Relaxed structures from a DFT study of a Si vacancy near the interface of pseudomorphic Ge on Si(001)

They can include metastable forms and reference structures, such as a clean host or a free molecule. Learned potentials proposed many of the starting structures, and made any amorphous part.

A periodic cell (Ge120Si119, charge +2), relaxed in r2SCAN:
239
Lattice="12.174 0 0 0 12.174 0 0 0 33.8162" pbc="T T T"
Ge 7.913 0.612 0.697
Ge 11.567 1.828 0.698
Ge 3.045 3.046 0.695
Ge 6.695 4.263 0.695
Ge 10.348 5.481 0.698
Ge 1.827 6.697 0.696
Ge 5.476 7.915 0.695
Ge 9.128 9.132 0.697
Ge 0.608 10.349 0.697
Ge 4.26 11.567 0.691
Ge 0 0.001 2.17
Ge 3.652 1.218 2.166
Ge 7.303 2.437 2.169
Ge 10.957 3.654 2.169
Ge 2.436 4.871 2.167
Ge 6.085 6.089 2.167
Ge 9.738 7.306 2.169
Ge 1.217 8.523 2.169
Ge 4.868 9.741 2.166
Ge 8.52 10.959 2.169
Ge 1.828 0.611 3.624
Ge 5.478 1.827 3.624
Ge 9.131 3.046 3.623
Ge 0.611 4.264 3.623
Ge 4.261 5.48 3.623
Ge 7.911 6.697 3.623
Ge 11.564 7.915 3.623
Ge 3.042 9.134 3.624
Ge 6.693 10.35 3.624
Ge 10.347 11.568 3.624
Ge 6.086 0 5.1
Ge 9.74 1.221 5.098
Ge 1.221 2.438 5.098
Ge 4.871 3.655 5.097
Ge 8.521 4.872 5.097
Ge 0 6.089 5.097
Ge 3.651 7.305 5.097
Ge 7.3 8.522 5.097
Ge 10.954 9.74 5.098
Ge 2.435 10.959 5.1
Ge 7.913 0.613 6.553
Ge 11.569 1.83 6.552
Ge 3.047 3.047 6.555
Ge 6.696 4.264 6.554
Ge 10.348 5.48 6.551
Ge 1.826 6.696 6.554
Ge 5.475 7.913 6.554
Ge 9.126 9.131 6.552
Ge 0.608 10.348 6.553
Ge 4.26 11.567 6.559
Ge 0.003 0.002 8.028
Ge 3.658 1.224 8.035
Ge 7.307 2.44 8.032
Ge 10.961 3.656 8.029
Ge 2.438 4.871 8.034
Ge 6.084 6.089 8.034
Ge 9.734 7.304 8.029
Ge 1.214 8.52 8.032
Ge 4.863 9.736 8.035
Ge 8.519 10.958 8.028
Ge 1.83 0.609 9.484
Ge 5.484 1.837 9.494
Ge 9.135 3.049 9.483
Ge 0.611 4.263 9.487
Ge 4.261 5.48 9.494
Ge 7.912 6.696 9.487
Ge 11.561 7.911 9.483
Ge 3.038 9.122 9.493
Ge 6.692 10.35 9.484
Ge 10.348 11.567 9.48
Ge 6.088 0.004 10.964
Ge 9.744 1.22 10.956
Ge 1.223 2.434 10.96
Ge 4.883 3.664 10.98
Ge 8.528 4.872 10.964
Ge 12.168 6.087 10.964
Ge 3.639 7.295 10.98
Ge 7.299 8.525 10.961
Ge 10.953 9.739 10.956
Ge 2.434 10.954 10.963
Ge 7.919 0.613 12.413
Ge 11.568 1.825 12.413
Ge 3.046 3.043 12.418
Ge 6.714 4.278 12.437
Ge 10.349 5.479 12.427
Ge 1.809 6.681 12.438
Ge 5.476 7.915 12.419
Ge 9.129 9.134 12.413
Ge 0.605 10.345 12.413
Ge 4.262 11.565 12.42
Ge 3.653 1.217 13.895
Ge 7.319 2.435 13.894
Ge 10.96 3.645 13.891
Ge 2.415 4.842 13.911
Ge 6.108 6.115 13.91
Ge 9.738 7.313 13.891
Ge 1.204 8.523 13.895
Ge 4.87 9.741 13.896
Ge 8.53 10.962 13.886
Ge 12.168 12.17 13.886
Ge 1.817 0.603 15.345
Ge 5.486 1.828 15.339
Ge 4.262 5.479 15.318
Ge 3.037 9.129 15.341
Ge 6.708 10.354 15.345
Ge 9.143 3.04 15.357
Ge 0.591 4.203 15.387
Ge 7.932 6.754 15.385
Ge 11.556 7.918 15.357
Ge 10.35 11.566 15.354
Ge 6.093 -0.001 16.809
Ge 9.741 1.207 16.842
Ge 4.847 3.654 16.787
Ge 8.521 4.882 16.8
Ge 0.005 6.076 16.801
Ge 3.678 7.303 16.788
Ge 10.958 9.75 16.842
Ge 2.429 10.958 16.812
Ge 1.161 2.349 16.891
Ge 7.364 8.606 16.889
Si 7.904 0.626 18.237
Si 3.028 3.021 18.199
Si 6.667 4.293 18.174
Si 10.35 5.48 18.199
Si 1.859 6.665 18.175
Si 5.497 7.937 18.199
Si 0.619 10.33 18.24
Si 4.263 11.566 18.192
Si 11.516 1.659 18.368
Si 9.181 9.297 18.364
Si 3.632 1.199 19.542
Si 7.254 2.476 19.522
Si 2.437 4.851 19.546
Si 6.089 6.106 19.545
Si 1.271 8.481 19.523
Si 4.893 9.758 19.543
Si 10.937 3.624 19.553
Si 9.763 7.335 19.553
Si 8.633 11.207 19.811
Si 12.064 11.921 19.822
Si 1.811 0.565 20.913
Si 5.452 1.825 20.902
Si 9.086 3.032 20.882
Si 0.599 4.25 20.891
Si 4.263 5.479 20.895
Si 7.927 6.708 20.89
Si 11.614 7.928 20.884
Si 3.073 9.132 20.903
Si 6.715 10.393 20.91
Si 9.608 1.027 21.997
Si 11.099 9.941 21.991
Si 1.189 2.407 22.239
Si 8.51 4.871 22.249
Si 0.016 6.088 22.25
Si 7.338 8.553 22.237
Si 6.05 0.007 22.273
Si 4.849 3.651 22.253
Si 3.678 7.307 22.253
Si 2.477 10.95 22.275
Si 11.463 1.711 23.445
Si 9.238 9.253 23.441
Si 7.904 0.61 23.566
Si 3.018 3.032 23.601
Si 6.683 4.266 23.601
Si 10.35 5.48 23.583
Si 1.844 6.692 23.601
Si 5.51 7.927 23.601
Si 0.623 10.349 23.569
Si 4.264 11.566 23.642
Si 7.306 2.44 24.942
Si 10.924 3.586 24.872
Si 9.775 7.375 24.869
Si 1.22 8.518 24.942
Si 8.54 10.963 24.915
Si 12.158 12.17 24.915
Si 3.64 1.222 24.971
Si 2.433 4.86 24.958
Si 6.093 6.098 24.958
Si 4.885 9.735 24.972
Si 1.802 0.611 26.3
Si 5.482 1.825 26.308
Si 9.132 3.041 26.294
Si 0.581 4.222 26.263
Si 4.263 5.479 26.313
Si 7.945 6.739 26.262
Si 11.567 7.919 26.294
Si 3.043 9.133 26.309
Si 6.723 10.347 26.301
Si 10.349 11.567 26.296
Si 8.539 4.894 27.633
Si 12.158 6.065 27.633
Si 9.74 1.217 27.662
Si 1.208 2.433 27.664
Si 4.878 3.654 27.669
Si 3.647 7.303 27.669
Si 7.316 8.525 27.665
Si 10.957 9.741 27.662
Si 2.425 10.959 27.662
Si 6.097 12.172 27.662
Si 7.917 0.613 29.027
Si 11.562 1.826 29.029
Si 3.043 3.043 29.02
Si 6.711 4.278 29.008
Si 10.349 5.48 29.02
Si 1.813 6.681 29.008
Si 5.481 7.916 29.02
Si 9.136 9.134 29.03
Si 0.606 10.346 29.027
Si 4.261 11.566 29.017
Si 3.653 1.217 30.383
Si 7.311 2.447 30.379
Si 10.955 3.654 30.387
Si 2.433 4.867 30.383
Si 6.09 6.091 30.383
Si 9.742 7.305 30.388
Si 1.211 8.511 30.379
Si 4.868 9.741 30.382
Si 8.523 10.96 30.39
Si -0.001 12.172 30.39
Si 1.828 0.608 31.748
Si 5.482 1.834 31.741
Si 0.609 4.261 31.749
Si 4.261 5.48 31.743
Si 7.914 6.699 31.75
Si 3.04 9.125 31.741
Si 6.693 10.351 31.748
Si 9.132 3.048 31.752
Si 11.565 7.912 31.752
Si 10.348 11.567 31.754
Si 6.087 0.006 33.104
Si 9.74 1.22 33.111
Si 1.219 2.434 33.108
Si 4.869 3.655 33.105
Si 8.521 4.873 33.11
Si 0.001 6.086 33.11
Si 3.652 7.304 33.105
Si 7.303 8.524 33.108
Si 10.956 9.739 33.111
Si 2.433 10.952 33.104

A periodic cell (Ge120Si119, charge +1, net moment 1 μB), relaxed in HSE06:
239
Lattice="12.174 0 0 0 12.174 0 0 0 33.8162" pbc="T T T"
Ge 7.917 0.618 0.687
Ge 11.572 1.835 0.686
Ge 3.051 3.053 0.685
Ge 6.7 4.27 0.685
Ge 10.351 5.488 0.687
Ge 1.831 6.705 0.686
Ge 5.48 7.922 0.686
Ge 9.131 9.139 0.689
Ge 0.612 10.357 0.687
Ge 4.266 11.577 0.683
Ge 0 0.006 2.156
Ge 3.654 1.224 2.154
Ge 7.305 2.442 2.155
Ge 10.959 3.659 2.154
Ge 2.437 4.876 2.153
Ge 6.087 6.094 2.152
Ge 9.737 7.31 2.155
Ge 1.216 8.527 2.154
Ge 4.868 9.747 2.152
Ge 8.519 10.963 2.156
Ge 1.828 0.61 3.619
Ge 5.48 1.826 3.621
Ge 9.134 3.045 3.619
Ge 0.613 4.263 3.619
Ge 4.264 5.48 3.619
Ge 7.912 6.697 3.62
Ge 11.564 7.914 3.619
Ge 3.042 9.132 3.619
Ge 6.692 10.348 3.62
Ge 10.346 11.566 3.621
Ge 9.736 1.217 5.085
Ge 1.219 2.435 5.084
Ge 4.87 3.653 5.084
Ge 8.52 4.869 5.083
Ge 12.172 6.086 5.083
Ge 3.648 7.303 5.083
Ge 7.296 8.519 5.084
Ge 10.948 9.736 5.085
Ge 2.429 10.954 5.085
Ge 6.081 12.17 5.088
Ge 7.909 0.603 6.554
Ge 11.566 1.821 6.551
Ge 3.046 3.038 6.554
Ge 6.697 4.256 6.555
Ge 10.348 5.474 6.552
Ge 1.825 6.688 6.555
Ge 5.472 7.904 6.556
Ge 9.121 9.122 6.555
Ge 0.601 10.338 6.554
Ge 4.253 11.554 6.558
Ge 3.649 1.209 8.02
Ge 7.302 2.428 8.02
Ge 10.958 3.647 8.014
Ge 2.436 4.861 8.021
Ge 6.082 6.078 8.021
Ge 9.729 7.294 8.019
Ge 1.206 8.509 8.018
Ge 4.852 9.722 8.025
Ge 8.508 10.946 8.019
Ge 12.166 12.165 8.016
Ge 1.819 0.594 9.486
Ge 5.475 1.814 9.491
Ge 9.133 3.032 9.485
Ge 0.608 4.248 9.488
Ge 4.261 5.462 9.497
Ge 7.908 6.682 9.495
Ge 11.556 7.896 9.492
Ge 3.028 9.103 9.502
Ge 6.68 10.334 9.491
Ge 10.338 11.55 9.485
Ge 9.732 1.203 10.948
Ge 10.94 9.722 10.949
Ge 1.213 2.419 10.951
Ge 4.872 3.636 10.964
Ge 8.525 4.853 10.954
Ge 12.167 6.069 10.956
Ge 3.631 7.272 10.971
Ge 7.285 8.506 10.955
Ge 2.418 10.938 10.952
Ge 6.072 12.159 10.958
Ge 7.906 0.591 12.418
Ge 11.558 1.803 12.418
Ge 3.034 3.024 12.423
Ge 6.706 4.239 12.428
Ge 10.347 5.455 12.431
Ge 5.462 7.895 12.431
Ge 9.117 9.11 12.421
Ge 0.594 10.324 12.423
Ge 4.241 11.548 12.429
Ge 1.808 6.649 12.451
Ge 3.63 1.199 13.894
Ge 7.308 2.409 13.895
Ge 10.953 3.621 13.892
Ge 2.402 4.809 13.925
Ge 6.086 6.067 13.883
Ge 9.73 7.284 13.883
Ge 1.202 8.496 13.885
Ge 4.841 9.721 13.894
Ge 8.511 10.938 13.882
Ge 12.155 12.149 13.885
Ge 5.466 1.81 15.343
Ge 4.256 5.449 15.335
Ge 6.684 10.333 15.347
Ge 1.797 0.586 15.365
Ge 9.137 3.011 15.367
Ge 0.576 4.165 15.415
Ge 7.91 6.682 15.354
Ge 11.557 7.882 15.352
Ge 3.014 9.114 15.367
Ge 10.335 11.537 15.359
Ge 9.735 1.177 16.846
Ge 4.843 3.627 16.808
Ge 8.514 4.848 16.81
Ge 12.17 6.049 16.809
Ge 3.661 7.277 16.793
Ge 7.305 8.521 16.818
Ge 10.957 9.71 16.82
Ge 2.392 10.943 16.837
Ge 6.06 12.153 16.807
Ge 1.133 2.31 16.933
Si 7.89 0.595 18.223
Si 3.016 3.002 18.221
Si 6.673 4.249 18.204
Si 10.347 5.438 18.212
Si 1.847 6.643 18.188
Si 5.478 7.904 18.207
Si 9.14 9.141 18.242
Si 4.238 11.55 18.212
Si 0.577 10.311 18.275
Si 11.482 1.611 18.423
Si 1.259 8.462 19.527
Si 4.869 9.733 19.546
Si 3.606 1.182 19.567
Si 7.27 2.429 19.557
Si 10.941 3.602 19.576
Si 2.435 4.84 19.56
Si 6.089 6.082 19.554
Si 9.758 7.289 19.553
Si 8.514 10.976 19.579
Si 11.99 11.858 19.909
Si 1.775 0.563 20.942
Si 5.441 1.82 20.916
Si 9.095 3.053 20.914
Si 0.595 4.267 20.909
Si 4.261 5.478 20.907
Si 7.918 6.711 20.899
Si 11.591 7.957 20.877
Si 3.052 9.13 20.91
Si 6.694 10.367 20.905
Si 11.1 10.029 21.927
Si 9.71 1.228 22.23
Si 7.34 8.558 22.24
Si 6.093 0.014 22.265
Si 1.213 2.437 22.261
Si 4.867 3.659 22.264
Si 8.516 4.894 22.264
Si 0.01 6.122 22.252
Si 3.679 7.315 22.258
Si 2.493 10.963 22.286
Si 9.246 9.304 23.414
Si 7.918 0.636 23.603
Si 11.548 1.829 23.581
Si 3.04 3.055 23.614
Si 6.694 4.282 23.613
Si 10.356 5.516 23.595
Si 1.842 6.716 23.605
Si 5.513 7.939 23.606
Si 0.618 10.391 23.556
Si 4.297 11.581 23.637
Si 0.009 0.021 24.946
Si 10.955 3.675 24.945
Si 9.784 7.426 24.851
Si 1.212 8.554 24.93
Si 8.554 10.983 24.924
Si 3.661 1.236 24.972
Si 7.31 2.464 24.964
Si 2.442 4.889 24.964
Si 6.101 6.116 24.962
Si 4.895 9.751 24.973
Si 1.829 0.629 26.314
Si 5.487 1.85 26.322
Si 9.14 3.071 26.311
Si 0.611 4.278 26.309
Si 4.271 5.504 26.316
Si 7.958 6.77 26.252
Si 11.572 7.949 26.291
Si 3.043 9.159 26.299
Si 6.732 10.364 26.301
Si 10.361 11.591 26.305
Si 8.546 4.927 27.632
Si 6.108 0.016 27.661
Si 9.751 1.241 27.666
Si 1.223 2.456 27.67
Si 4.88 3.679 27.673
Si -0.001 6.114 27.653
Si 3.65 7.331 27.663
Si 7.324 8.545 27.663
Si 10.966 9.765 27.664
Si 2.441 10.977 27.669
Si 7.926 0.631 29.025
Si 11.574 1.845 29.028
Si 3.052 3.064 29.026
Si 6.718 4.303 29.004
Si 10.357 5.504 29.02
Si 1.826 6.716 29.018
Si 5.486 7.936 29.013
Si 9.144 9.152 29.027
Si 0.616 10.366 29.026
Si 4.276 11.582 29.017
Si 0.007 0.017 30.385
Si 3.663 1.234 30.378
Si 7.318 2.467 30.369
Si 10.962 3.674 30.38
Si 2.437 4.89 30.38
Si 6.093 6.111 30.376
Si 9.746 7.324 30.384
Si 1.22 8.538 30.383
Si 4.878 9.756 30.379
Si 8.53 10.976 30.384
Si 1.836 0.622 31.74
Si 5.491 1.849 31.731
Si 9.139 3.062 31.74
Si 0.614 4.277 31.741
Si 4.267 5.495 31.736
Si 7.917 6.713 31.74
Si 11.571 7.927 31.745
Si 3.05 9.144 31.738
Si 6.702 10.364 31.741
Si 10.355 11.58 31.745
Si 6.093 0.019 33.09
Si 9.744 1.233 33.096
Si 1.223 2.448 33.094
Si 4.874 3.667 33.091
Si 8.524 4.885 33.094
Si 0.003 6.099 33.098
Si 3.656 7.317 33.093
Si 7.307 8.536 33.096
Si 10.959 9.752 33.099
Si 2.439 10.968 33.095

A periodic cell (Ge120Si119), relaxed in HSE06:
239
Lattice="12.174 0 0 0 12.174 0 0 0 33.8162" pbc="T T T"
Ge 7.911 0.61 0.689
Ge 11.566 1.827 0.69
Ge 3.044 3.044 0.686
Ge 6.693 4.261 0.688
Ge 10.347 5.479 0.692
Ge 1.828 6.696 0.688
Ge 5.477 7.914 0.687
Ge 9.129 9.131 0.69
Ge 0.61 10.348 0.689
Ge 4.26 11.566 0.681
Ge 0 0 2.16
Ge 3.651 1.216 2.156
Ge 7.301 2.435 2.16
Ge 10.956 3.652 2.162
Ge 2.436 4.87 2.159
Ge 6.085 6.088 2.159
Ge 9.738 7.305 2.162
Ge 1.219 8.523 2.16
Ge 4.87 9.742 2.156
Ge 8.52 10.958 2.16
Ge 1.827 0.609 3.625
Ge 5.475 1.824 3.626
Ge 9.128 3.044 3.625
Ge 0.609 4.262 3.625
Ge 4.26 5.479 3.626
Ge 7.911 6.696 3.626
Ge 11.566 7.914 3.625
Ge 3.045 9.133 3.626
Ge 6.694 10.348 3.625
Ge 10.347 11.566 3.625
Ge 9.738 1.218 5.093
Ge 1.219 2.436 5.093
Ge 4.868 3.652 5.094
Ge 8.519 4.869 5.094
Ge 0.001 6.088 5.094
Ge 3.652 7.305 5.094
Ge 7.301 8.522 5.093
Ge 10.956 9.739 5.093
Ge 2.436 10.959 5.096
Ge 6.084 12.173 5.096
Ge 7.911 0.611 6.56
Ge 11.566 1.826 6.559
Ge 3.044 3.044 6.563
Ge 6.693 4.262 6.563
Ge 10.347 5.479 6.558
Ge 1.828 6.695 6.563
Ge 5.477 7.913 6.563
Ge 9.128 9.131 6.559
Ge 0.609 10.346 6.56
Ge 4.26 11.566 6.568
Ge 0.002 0 8.026
Ge 3.656 1.222 8.036
Ge 7.303 2.437 8.03
Ge 10.958 3.653 8.026
Ge 2.436 4.869 8.034
Ge 6.084 6.088 8.034
Ge 9.736 7.304 8.026
Ge 1.217 8.52 8.03
Ge 4.864 9.735 8.036
Ge 8.518 10.958 8.026
Ge 1.828 0.605 9.495
Ge 5.481 1.836 9.508
Ge 9.132 3.046 9.492
Ge 0.607 4.26 9.498
Ge 4.26 5.478 9.507
Ge 7.913 6.697 9.497
Ge 11.562 7.911 9.492
Ge 3.039 9.12 9.508
Ge 6.692 10.352 9.495
Ge 10.347 11.566 9.488
Ge 6.085 0.003 10.968
Ge 9.74 1.218 10.955
Ge 1.219 2.431 10.961
Ge 4.882 3.664 10.986
Ge 8.527 4.87 10.964
Ge 12.167 6.086 10.964
Ge 3.638 7.292 10.986
Ge 7.301 8.526 10.961
Ge 10.954 9.739 10.955
Ge 2.435 10.954 10.967
Ge 7.917 0.612 12.426
Ge 11.564 1.821 12.424
Ge 3.042 3.04 12.431
Ge 10.347 5.478 12.438
Ge 5.478 7.916 12.431
Ge 9.13 9.136 12.424
Ge 0.603 10.345 12.425
Ge 4.26 11.565 12.438
Ge 6.717 4.279 12.454
Ge 1.803 6.678 12.454
Ge 3.647 1.217 13.904
Ge 7.317 2.433 13.902
Ge 10.955 3.642 13.896
Ge 2.405 4.836 13.92
Ge 6.114 6.121 13.92
Ge 9.738 7.315 13.896
Ge 1.202 8.524 13.902
Ge 4.872 9.739 13.904
Ge 8.53 10.962 13.893
Ge 12.164 12.169 13.893
Ge 4.26 5.478 15.325
Ge 1.809 0.603 15.363
Ge 5.483 1.827 15.355
Ge 9.142 3.038 15.375
Ge 0.582 4.19 15.411
Ge 7.937 6.766 15.41
Ge 11.552 7.918 15.374
Ge 3.036 9.13 15.355
Ge 6.71 10.354 15.362
Ge 10.347 11.565 15.372
Ge 4.836 3.654 16.794
Ge 8.517 4.884 16.813
Ge 0.002 6.072 16.813
Ge 3.683 7.302 16.793
Ge 2.428 10.958 16.822
Ge 6.09 12.172 16.822
Ge 9.735 1.205 16.861
Ge 1.142 2.33 16.924
Ge 7.377 8.625 16.922
Ge 10.958 9.751 16.861
Si 3.022 3.015 18.213
Si 6.655 4.301 18.184
Si 10.347 5.478 18.217
Si 1.865 6.655 18.183
Si 5.497 7.942 18.213
Si 4.26 11.565 18.204
Si 7.893 0.639 18.255
Si 0.626 10.316 18.256
Si 11.498 1.63 18.416
Si 9.194 9.324 18.413
Si 7.239 2.489 19.529
Si 1.282 8.467 19.528
Si 3.625 1.194 19.553
Si 10.926 3.616 19.571
Si 2.434 4.845 19.555
Si 6.086 6.112 19.555
Si 9.768 7.341 19.57
Si 4.895 9.763 19.553
Si 8.633 11.266 19.871
Si 12.059 11.86 19.876
Si 1.813 0.553 20.926
Si 5.443 1.825 20.91
Si 9.069 3.029 20.891
Si 0.594 4.247 20.898
Si 4.26 5.479 20.902
Si 7.926 6.711 20.898
Si 11.625 7.928 20.89
Si 3.076 9.132 20.91
Si 6.707 10.404 20.925
Si 9.563 0.977 21.942
Si 11.135 9.983 21.938
Si 1.178 2.397 22.238
Si 7.342 8.561 22.237
Si 6.037 0.011 22.287
Si 4.841 3.65 22.258
Si 8.504 4.871 22.253
Si 0.016 6.088 22.253
Si 3.68 7.308 22.258
Si 2.485 10.947 22.287
Si 11.439 1.685 23.412
Si 9.257 9.276 23.409
Si 7.896 0.613 23.564
Si 3.007 3.028 23.602
Si 6.676 4.268 23.603
Si 10.347 5.479 23.581
Si 1.845 6.69 23.603
Si 5.514 7.93 23.602
Si 0.626 10.347 23.564
Si 4.261 11.566 23.655
Si 10.916 3.569 24.847
Si 9.779 7.391 24.846
Si 7.304 2.441 24.937
Si 1.216 8.518 24.936
Si 8.543 10.965 24.901
Si 12.152 12.168 24.902
Si 3.635 1.224 24.974
Si 2.429 4.858 24.956
Si 6.091 6.1 24.956
Si 4.886 9.734 24.974
Si 0.57 4.213 26.248
Si 7.951 6.746 26.247
Si 1.792 0.613 26.293
Si 5.481 1.826 26.303
Si 9.131 3.04 26.286
Si 4.26 5.479 26.309
Si 11.563 7.918 26.285
Si 3.04 9.132 26.303
Si 6.729 10.345 26.292
Si 10.347 11.566 26.287
Si 8.542 4.898 27.618
Si 12.153 6.061 27.618
Si 9.74 1.217 27.652
Si 1.203 2.434 27.656
Si 4.877 3.655 27.662
Si 3.643 7.304 27.662
Si 7.318 8.524 27.656
Si 10.955 9.741 27.652
Si 2.421 10.961 27.652
Si 6.1 12.171 27.651
Si 7.918 0.612 29.018
Si 11.559 1.825 29.021
Si 3.04 3.043 29.009
Si 6.714 4.28 28.996
Si 10.348 5.479 29.011
Si 1.807 6.678 28.995
Si 5.481 7.915 29.009
Si 9.136 9.133 29.021
Si 0.603 10.346 29.018
Si 4.261 11.566 29.003
Si 3.653 1.217 30.369
Si 7.312 2.449 30.366
Si 10.953 3.654 30.378
Si 2.429 4.867 30.371
Si 6.091 6.091 30.371
Si 9.742 7.304 30.378
Si 1.209 8.509 30.366
Si 4.868 9.741 30.369
Si 8.523 10.96 30.38
Si 12.172 12.172 30.38
Si 1.828 0.607 31.735
Si 5.481 1.835 31.727
Si 9.13 3.047 31.742
Si 0.607 4.26 31.738
Si 4.26 5.479 31.73
Si 7.914 6.698 31.738
Si 11.565 7.911 31.742
Si 3.04 9.123 31.726
Si 6.693 10.35 31.735
Si 10.347 11.566 31.744
Si 6.087 0.006 33.088
Si 9.738 1.22 33.098
Si 1.217 2.433 33.094
Si 4.868 3.654 33.09
Si 8.52 4.872 33.098
Si 0 6.086 33.099
Si 3.652 7.304 33.091
Si 7.303 8.525 33.094
Si 10.956 9.738 33.099
Si 2.433 10.951 33.088
